According to r²SCAN, Fe4Co5 (I4/mmm) has a root-mean-square Fermi velocity of 7.81 10⁵ m/s, a plasma frequency along a of 6.85 eV, a plasma frequency along b of 6.85 eV and a plasma frequency along c of 6.68 eV.
According to r²SCAN, the (10-13) surface of MnRu3 (P63/mmc) has a work function of 4.42 eV.
According to r²SCAN, Ca2MgIn8 (P4/mmm) has a volume of 26.1 Å³ per atom.
At the learned potential, on a structure that it relaxed and DFT didn't level, the (10-11) surface plane of Ca3Ag3GeP2 (P-62m) shows an adsorption energy of CO by a learned potential, on a structure that it relaxed and DFT didn't of -0.40 eV.
At the r²SCAN level, the (112) surface of Y3Pd12Bi (P4/mmm) shows a work function of 3.95 eV.
At the r2SCANh level, Zn16Ti5Ge3O32 (C2/m) (no spin) shows a density of 5.65 g/cm³.
At the r2SCAN+rVV10 level, a neutral Te monovacancy in Cd5In2Te8 (I-4m2) shows a change of the net moment by a vacancy of 0.00 μB.
At the r²SCAN level, the (210) surface plane of Hf2Ir (Pnma) shows a surface energy of 2.04 J/m².
At the r²SCAN level, ZrNiAl (P-62m) shows a density of 6.19 g/cm³, an energy above competing phases of -60 meV/atom, a cohesive energy of 5.32 eV/atom and a states at Fermi level of 0.37 per eV per atom.
According to r2SCAN+rVV10, Rb2Zn3SiAs4 (C222) has a magnetic moment of 0.00 μB per atom.
At the r²SCAN level, the (20-1) surface plane of ordered SrIn0.5Al1.5 (Cm) shows a surface energy of 0.66 J/m².
At the r²SCAN level, the (11-21) surface of BaPd3Au2 (P6/mmm) shows a work function of 4.07 eV.